DFT results

crystal  space group  theory  magnetic moment [μB/atom]
NiPd4  I4/mmm  r2SCAN  0.4